First-principles data

## Cu5Se2S2 [Cm, monoclinic]
r2SCAN results
ρλ along the worst axis: 40.6 ×10⁻¹⁶ Ω m²

## ZrIr2Pd [P4/mmm]
r2SCAN results
ρλ along the worst axis: 11.2 ×10⁻¹⁶ Ω m²

## In4Sn3 [P21/m]
r2SCAN results
ρλ along the worst axis: 13.6 ×10⁻¹⁶ Ω m²

## Ti2Ru5GaB2 [P4/mbm, tetragonal]
r2SCAN results
ρλ along the worst axis: 22.9 ×10⁻¹⁶ Ω m²

## ZrTiN2 [P4/mmm, tetragonal]
r2SCAN results
ρλ along the worst axis: 6.71 ×10⁻¹⁶ Ω m²

## La2RuGa2 [C2/m, monoclinic]
r2SCAN results
ρλ along the worst axis: 42.7 ×10⁻¹⁶ Ω m²

## Ce2RhN3 [Immm, orthorhombic]
r2SCAN results
ρλ along the worst axis: 463 ×10⁻¹⁶ Ω m²

## Ag8AuIn2 [C2/m, monoclinic]
r2SCAN results
ρλ along the worst axis: 12.3 ×10⁻¹⁶ Ω m²